DFT results

According to GGA-PBE, willemite-II Si3N4 has an energy relative to the P63/m structure of 99.50 meV/atom.